Computed values

According to MN15-L, orthorhombic CrMo3C2 (Fmm2, no. 42) has a density of states within about 0.4 eV of the Fermi level of 0.653 states/eV per atom.
According to optB86b-vdW, tetragonal BaNb7O9 (P4/mmm, no. 123) has a density of states within about 0.4 eV of the Fermi level of 0.292 states/eV per atom.
According to DFT-HSE06, monoclinic SnSbTe3 (P21/m, no. 11) has a density of states within about 0.4 eV of the Fermi level of 0.359 states/eV per atom.
According to r2SCAN+rVV10, trigonal K2PdNiH6 (P-3m1, no. 164) has a density of states within about 0.4 eV of the Fermi level of 0.093 states/eV per atom.
According to DFT-HSE06, PtBiAs (P213) has a density of states within about 0.4 eV of the Fermi level of 0.148 states/eV per atom.
According to DFT-PBEsol, a Co atom occupying a Pd lattice site (Co_Pd) (next to 4 Pd and 8 V) in tetragonal V2Pd3 (I4/mmm, no. 139) (site fraction 1/15) has a density of states within about 0.4 eV of the Fermi level of 0.955 states/eV per atom.
At the vdW-DF-cx level, tetragonal Ta4FeP (P4/mcc, no. 124) shows a density of states within about 0.4 eV of the Fermi level of 0.835 states/eV per atom.
According to DFT-r2SCAN, a neutral C vacancy (next to 6 Ti) in ZrTi3C2S2 (P3m1) (32-atom cell) has a density of states within about 0.4 eV of the Fermi level of 0.428 states/eV per atom.
At the DFT-PBEsol level, orthorhombic NaLiRu2O4 (Fdd2, no. 43) shows a density of states within about 0.4 eV of the Fermi level of 0.509 states/eV per atom and an energy of mixing from LiRuO2 and NaRuO2 in the Pnnm structure of 5.408 meV/atom.
According to DFT-r2SCAN, a Nb atom occupying a Zr lattice site (NbZr) in tetragonal Zr2PtGa2 (P4/mbm, no. 127) (site fraction 1/12) has a density of states within about 0.4 eV of the Fermi level of 0.383 states/eV per atom.
According to r2SCAN+SOC, α-Ti (P63/mmc) has a density of states within about 0.4 eV of the Fermi level of 1.163 states/eV per atom.
According to DFT-PBEsol, monoclinic Mn2Fe2PtNi11 (P2/m, no. 10) has a density of states within about 0.4 eV of the Fermi level of 0.885 states/eV per atom, a spin polarisation near the Fermi level of -15.88 % and a largest spin moment on one atom of 3.248 μB.